DFT results

With DFT (PBEsol), we obtain for SnPN3 (Amm2) (in the unit cell of TiPN3) an average nearest-neighbor distance of 1.680 Å and an average Sn-site bond length (5 nearest neighbors) of 2.010 Å.

With PET-OMat-S (machine-learned potential), we obtain for the niobium chromium nitride NbCrN2 (P4/mmm) (+3% [100] uniaxial strain) a strain energy of 6.791 meV atom⁻¹ and a uniaxial stress (tension positive) of 6.668 GPa.

Calculations on the magnesium lanthanum tantalum oxide Mg2LaTaO6 (C2/m) with DFT (PBE) yield an effective mass of electrons of 0.58 m₀.

With DFT (PBE), we obtain for intermetallic Fe5Ni (P-6m2) (remark: doubtful) a V/N of 10.5 Å³ per atom.

With DFT (LDA), we obtain for PbSiAs2 (R3m) a lowest Γ-point phonon frequency excluding acoustic modes (imaginary reported as negative) of 46.22 cm^-1.

Calculations on the rubidium nickel oxide Rb6Ni2O5 (P42/mnm) with PBE+U yield a V/N of 22.7 Å³ per atom.

Calculations on ScGaAl2Se6 (R3) with MACE-MPA-0 (machine-learned potential) yield a K0 of 65 GPa.

With RPBE, we obtain for the barium tin phosphide BaSn2P2 (I4/mmm) (in the unit cell of BaZn2P2) a theoretical E_gap of 0.00 eV.